{"compound": "Mg substituted on the Co sublattice at the Si-terminated CoSi2(111) ‖ N-terminated WC-type TaN(0001) coincidence interface", "system": "one impurity atom per 0.86 nm², near-coincidence match of 7:12 surface cells, in-plane rotation 10.9°, misfit accommodated by straining TaN -2.2% and -2.2%", "method": "r2SCAN", "remark": "not checked against measurements; an idealized interface, with no sites tried inside the TaN; may depend strongly on the coverage; a lower structure may exist; the clean interface may be only metastable; the conductor would break within itself first; the fracture surfaces are metastable", "free-surface segregation energy from its most stable form, off the lattice sites beside an empty Co site, in bulk CoSi2 (negative if bound) (solute on the TaN fracture surface) [eV]": -4.58}
{"compound": "clean rutile SnO2(110) surface", "system": "etch step *OH + *OH → *O + H2O(g) (H2O forming from OH and a neighbouring OH; once the site has reacted with 2 HCl), computational cell spanning 1.29 nm² in the surface plane", "method": "r2SCAN+rVV10", "remark": "sensitive to the slab's thickness; the initial surface may have a lower form", "position of the slab's highest filled level prior to reaction, with the vacuum level set to zero [eV]": -7.85, "E_LUMO (slab, before reaction, vs. vacuum) [eV]": -6.40}
{"compound": "Si(OH)3-GeH3 + ClO⁻ reaction in aqueous solution (Si–Ge bond oxidation, SiGe cluster model)", "system": "extra explicit H2O: 3, etchant: 1 mol/L, mechanism: one-step oxidation", "method": "r2SCAN-D4/SMD//B3LYP-D4", "remark": "this method missed its lab check", "relative Gibbs energy of the pre-reactive complex (25 °C, separated reactants as zero) [kJ/mol]": 5.0, "Gibbs energy of the transition state relative to the separated reactants (Si-O forms, Ge-O forms, Si-Ge breaks and O-Cl breaks, 25 °C) [kJ/mol]": 33.8, "free energy of the product complex with respect to the isolated reactants at 25 °C [kJ/mol]": -438.0}
{"compound": "In2O3 with an amorphous structure", "system": "O atom (bonded to 4 In; 2.94 Å from the defect) at an O vacancy holding one H (charge +1; as H on metal; the missing O was bonded to 4 In; nearest metals In at 1.9 Å, In at 2.2 Å, In at 2.2 Å, In at 2.7 Å and In at 3.4 Å)", "method": "r2SCAN", "remark": "such values missed their lab check; a learned potential made the glass", "¹⁷O quadrupolar coupling constant C_Q [MHz]": -1.14, "η_Q": 0.81}
{"compound": "bare Nb(110)", "system": "ordered monolayer of the amine C8H19N (R-NH2 → RNH2*, R = octyl), 4.34 molecules per nm², 1 per cell", "method": "rev-vdW-DF2", "gauche defect count of the molecular tails [per cell]": 0, "average number of molecule–surface bonds [per molecule]": 1, "N(molecule)–Nb(surface) bond length [Å]": 2.37}
{"compound": "rearranged amorphous SiO2 with OH, then modified by adding 0.7 HF per nm²", "system": "recoil ejection of SiF(OH) from the surface, single trajectory, 15.68 eV kick to the whole SiF(OH) group along the outward normal (2 Si-O surface bonds, Si 2.58 Å below the topmost atom), 1.45 nm² cell at 0 K, fragment taken as the kicked atoms with the ligands they carried, less any lost on the way", "method": "r2SCAN molecular dynamics", "remark": "a learned potential made the glass", "peak retarding force on the leaving fragment [eV/Å]": 9.42, "rise of the leaving fragment at the point of greatest force pulling it back [Å]": 0.91}
{"compound": "diffusion of the interstitial C along the Σ11 (113)[1-10] symmetric tilt grain boundary in fluorite NiSi2", "method": "r2SCAN", "remark": "not checked against measurements; some host atoms leave their sites in the lowest form", "segregation energy relative to the same defect in bulk NiSi2 (negative = favourable) [eV]": -2.18}
{"compound": "Re_W substitutional defect in amorphous W36Si14N50", "system": "site-averaged", "method": "PBEsol on r2SCAN geometries", "remark": "not checked against measurements; a learned potential made the glass", "substitution energy with bulk Re and bulk W as reference states [eV]": 0.32}